Simulation summary

diamond cubic Si (No. 227), fluorine substitutional, neutral, 1 unpaired electron, F relaxed off the site, like an interstitial beside a vacancy, 1e20 defects/cm³ / PBEsol (partly with r2SCAN force constants) + T-matrix and Boltzmann transport (remark: the same calculation in r2SCAN missed its lab check; leaves out scattering by the defect's spin or reorientation; rough, as its spin state depends on the k-points; rough, as an atom is too loosely held to be harmonic) / lattice thermal conductivity at 300 K (free paths limited by boundaries to 20 nm): 9.76 W/(m K) / lattice thermal conductivity at 300 K (free paths limited by boundaries to 100 nm): 15.1 W/(m K) / lattice thermal conductivity at 300 K (free paths limited by boundaries to 1000 nm): 19.5 W/(m K)
MgO (Fm-3m), Co on Mg's site, charge +1, no free-carrier scattering / HSE06 (partly with r2SCAN force constants) + T-matrix and Boltzmann transport (remark: the same calculation in r2SCAN missed its lab check on dopants that give free carriers; the defect's scattering is probably a little low) / lattice thermal conductivity at 300 K (1e17 defects/cm³): 54.9 W/(m K) / lattice thermal conductivity at 300 K (1e18 defects/cm³): 54.8 W/(m K) / lattice thermal conductivity at 300 K (1e19 defects/cm³): 53.9 W/(m K) / lattice thermal conductivity at 300 K (1e20 defects/cm³): 47.9 W/(m K) / lattice thermal conductivity at 300 K (1e21 defects/cm³): 29.6 W/(m K)
zinc-blende BP (No. 216), sodium in an interstitial position, charge +1, no free-carrier scattering / HSE06 (partly with r2SCAN force constants) + T-matrix and Boltzmann transport (remark: the same calculation in r2SCAN missed its lab check on dopants that give free carriers) / lattice thermal conductivity at 300 K (1e17 defects/cm³): 535 W/(m K) / lattice thermal conductivity at 300 K (1e18 defects/cm³): 526 W/(m K) / lattice thermal conductivity at 300 K (1e19 defects/cm³): 459 W/(m K) / lattice thermal conductivity at 300 K (1e20 defects/cm³): 263 W/(m K) / lattice thermal conductivity at 300 K (1e21 defects/cm³): 104 W/(m K)
ZnInGaO4 (No. 160), lithium-on-gallium substitution, ordered model, charge -2, no free-carrier scattering, 1e20 defects/cm³, averaged over directions / r2SCAN + T-matrix and Boltzmann transport (remark: this method missed its lab check on dopants that give free carriers; the defect's scattering is probably a little low; the real, disordered material conducts heat much less well) / lattice thermal conductivity at 300 K (with only the defect's force-constant change): 20.2 W/(m K)
hexagonal GaN, manganese-on-gallium substitution, charge -1, 5 unpaired electrons, no free-carrier scattering, 1e20 defects/cm³, averaged over directions / PBEsol (partly with r2SCAN force constants) + T-matrix and Boltzmann transport (remark: the same calculation in r2SCAN missed its lab check on dopants that give free carriers; leaves out scattering by the defect's spin or reorientation) / lattice thermal conductivity at 300 K (with only the defect's mass change): 206 W/(m K)
zinc-blende AlAs (F-43m), P on Al's site, neutral, 1e20 defects/cm³ / r2SCAN + T-matrix and Boltzmann transport (remark: this method missed its lab check) / lattice thermal conductivity at 300 K (with only the defect's mass change): 99.6 W/(m K) / lattice thermal conductivity at 300 K (with only the defect's force-constant change): 26.5 W/(m K)
β-Si3N4 (No. 176), tin-on-silicon substitution, charge -2, Sn relaxed off the site, like an interstitial beside a vacancy, no free-carrier scattering, averaged over directions / r2SCAN + T-matrix and Boltzmann transport (remark: this method missed its lab check on dopants that give free carriers; the defect's scattering is probably a little low; rough, as it's largely extrapolated to long waves; this method makes the pure crystal's conductivity far too high) / lattice thermal conductivity at 300 K (1e21 defects/cm³): 20.8 W/(m K)
4H-SiC (No. 186), phosphorus in an interstitial position, 4H polytype, charge +1, no free-carrier scattering, averaged over directions / PBEsol (partly with r2SCAN force constants) + T-matrix and Boltzmann transport (remark: the same calculation in r2SCAN missed its lab check on dopants that give free carriers; the defect's scattering is probably a little low; from a small supercell, whose images affect the defect strongly) / lattice thermal conductivity at 300 K (1e17 defects/cm³): 423 W/(m K) / lattice thermal conductivity at 300 K (1e18 defects/cm³): 401 W/(m K) / lattice thermal conductivity at 300 K (1e19 defects/cm³): 299 W/(m K) / lattice thermal conductivity at 300 K (1e20 defects/cm³): 146 W/(m K)
zinc-blende AlP (F-43m), Sb on P's site, neutral / PBEsol (partly with r2SCAN force constants) + T-matrix and Boltzmann transport (remark: the same calculation in r2SCAN missed its lab check) / lattice thermal conductivity at 300 K (1e17 defects/cm³): 82.1 W/(m K) / lattice thermal conductivity at 300 K (1e18 defects/cm³): 78.3 W/(m K) / lattice thermal conductivity at 300 K (1e19 defects/cm³): 64.0 W/(m K) / lattice thermal conductivity at 300 K (1e20 defects/cm³): 38.2 W/(m K) / lattice thermal conductivity at 300 K (1e21 defects/cm³): 14.0 W/(m K)
2H-AlN, zinc in an interstitial position, charge +2, no free-carrier scattering, 1e20 defects/cm³, averaged over directions / PBEsol (partly with r2SCAN force constants) + T-matrix and Boltzmann transport (remark: the same calculation in r2SCAN missed its lab check on dopants that give free carriers; the defect's scattering is probably a little low) / lattice thermal conductivity at 300 K (free paths limited by boundaries to 20 nm): 25.0 W/(m K) / lattice thermal conductivity at 300 K (free paths limited by boundaries to 100 nm): 47.3 W/(m K) / lattice thermal conductivity at 300 K (free paths limited by boundaries to 1000 nm): 71.1 W/(m K)
cassiterite (SnO2), zinc-on-tin substitution, charge -2, no free-carrier scattering, 1e20 defects/cm³ / HSE06 (partly with r2SCAN force constants) + T-matrix and Boltzmann transport (remark: the same calculation in r2SCAN missed its lab check on dopants that give free carriers; the defect's scattering is probably a little low; the change in the bonds probably reaches beyond the atoms calculated) / lattice thermal conductivity at 300 K (perpendicular to c): 34.7 W/(m K) / lattice thermal conductivity at 300 K (along c): 50.3 W/(m K)
corundum (Al2O3), hydrogen in an interstitial position, charge +1, no free-carrier scattering, 1e20 defects/cm³, averaged over directions / HSE06 (partly with r2SCAN force constants) + T-matrix and Boltzmann transport (remark: the same calculation in r2SCAN missed its lab check on dopants that give free carriers; the defect's scattering is probably a little low) / lattice thermal conductivity at 300 K (free paths limited by boundaries to 20 nm): 11.9 W/(m K) / lattice thermal conductivity at 300 K (free paths limited by boundaries to 100 nm): 19.7 W/(m K) / lattice thermal conductivity at 300 K (free paths limited by boundaries to 1000 nm): 29.1 W/(m K)